DFT results

Compound & Space group & System & Functional & Remark & Result \\
\hline
ZnInGaO$_{4}$ & No. 160 & In-site Ir, ordered structure, neutral charge state & PBEsol (partly with r²SCAN force constants) + T-matrix & not checked against measurements; the real, disordered material conducts heat much less well & ν$_{res}$, lowest resonant scattering frequency of phonons, sharp or broad, from phase shifts 3.6 THz \\
rhombohedral LiNbO$_{3}$ & No. 161 & Li-site Fe & HSE & a charge may not be stable; less sure for a partly filled d or f shell; the host's gap is unsure; this method missed its lab check & transition level ε(0/-) measured from the VBM 4.80 eV; transition level ε(0/-) measured down from the CBM 0.33 eV \\